Computed values

At the GGA-PBEsol level, TiSiO4 (P2) shows a unit-cell parameter a of 5.821 Å, a cell length b of 5.333 Å and a lattice parameter c of 9.240 Å.
According to GGA-PBEsol, a neutral nitrogen monovacancy (site 2 of 4) in SnGeSiN4 (Cc, #9) (simulation box of 28 atoms) (remark: doubtful: the moment doesn't fit the electron count, so bands are partly filled on this k-mesh) has a total spin moment per cell of 0.885 μ_B and a highest spin moment of any atom of 0.129 μ_B.
According to HSE, a neutral silicon monovacancy in SiC7 (P-42m, #111) ((001)-oriented, in-plane biaxial strain of +0.8%, supercell size 32 atoms) (remark: doubtful) has a calculated largest gap near EF of 0.790 eV.
According to GGA-PBE, vacancy-ordered double perovskite Rb2TiCl6(1 1 1) (Fm-3m, #225) (5.9 Å thick layer) has a mean nearest-neighbour distance of 2.602 Å, an extent of the slab's atomic coordinates along the surface normal of 2.738 Å and a min. internuclear distance of 2.367 Å.
At the GGA-PBE level, ordered Sn0.5Ge0.5 (Pmma, #51) shows a unit-cell parameter a of 4.371 Å, a cell length b of 4.393 Å, a lattice parameter c of 6.244 Å, a volumetric mass density of 5.300 g/cm^3, a mean nearest-neighbour distance of 2.633 Å and a closest contact distance among atoms other than hydrogen of 2.579 Å.
At the DFT-LDA level, Mo2Re(1 0 0) (Fmmm, #69) (7.8 Å thick layer) shows a density of states within about 0.2 eV of the Fermi energy of 1.163 states/eV per atom.
According to MACE-MPA-0+D3(BJ) (machine-learned potential), ordered Mg0.25Zn0.75O (Pm-3m, #221) has a highest phonon frequency at q = 0 for the cell used in the calculation of 465.1 cm^-1 and an energy of mixing ΔE_mix (reference states: MgO and ZnO, both in space group Fm-3m) of -3.843 meV per atom.
At the GGA-PBE level, CaAlGa3O7 (P1, #1) shows an E_form of -2.31 eV per atom.
At the PET-OMAD-S (machine-learned potential) level, a neutral Nb vacancy in Ta3NbC4 (Cmmm) (32-atom cell, from the pure elements) shows a defect formation energy of 4.22 eV.
At the r²SCAN level, indium on the aluminum site in GaAlPAs (Pmm2, #25) (1 out of 8) shows a substitution energy E_sub of 0.75 eV.
According to HSE06@PBE, the (010) surface of Al4P3As (Cm) (3.9 Å film) has a calculated band gap of 3.02 eV.
According to HSE03, a two-dimensional structure of Bi3SbTe6 (remark: doubtful) has an electron affinity of 4.27 eV.
According to RPBE, a neutral zinc monovacancy in ordered Mg0.75Zn0.25O (Pm-3m, #221) (simulation box of 32 atoms) (remark: doubtful) has a total spin moment per cell of 1.941 μ_B.
According to GGA-PBEsol, CoIr2 (P-3m1, #164) has an average volume per atom of 13.0 Å^3/atom.
According to SevenNet-0+D3(BJ) (machine-learned potential), a two-dimensional structure of Sb2Se2Te (R3m, #160) (3L) has a cleavage energy Ecl of 0.42 J m⁻².
According to HSE, the (010) surface of Pb4SnSe5 (R-3m) (8.6 Å film) has an ionization potential of 4.80 eV.